With RPBE on r2SCAN geometries, we obtain for W impurity in molybdenum monocarbide (P-6m2, no. 187) (element-rich limits at μ_i = μ_i(pure element) or where a vacancy formation energy reaches zero, other compounds neglected) (remark: the same calculation in r2SCAN missed its lab check) an equilibrium activation energy for diffusion by the Mo vacancy mechanism, relative to its most stable site (Mo-rich limit) of 8.88 eV and a Q (V_Mo mechanism, equilibrium, C-rich, from the most stable site) of 8.51 eV. Calculations on K impurity in molybdenum phosphide (P-6m2, no. 187) (element-rich limits at μ_i = μ_i(pure element) or where a vacancy formation energy reaches zero, other compounds neglected) with RPBE on r2SCAN geometries (remark: the same calculation in r2SCAN missed its lab check; this route is in doubt) yield an equilibrium activation energy for diffusion by the Mo vacancy mechanism, relative to its most stable site (Mo-rich limit) of 5.36 eV and a Q (V_Mo mechanism, equilibrium, P-rich, from the most stable site) of 4.10 eV.